* AgInSe2 (space group P4/nmm), (100) surface, 7.9 Å film: PET-OMat-S (machine-learned potential) E_surf 0.21 J m⁻²
* MoSeTe (space group P63mc), sheet, 2 layers: r2SCAN+rVV10 (remark: doubtful) orientationally averaged effective hole mass (harmonic average) 1.964 mₑ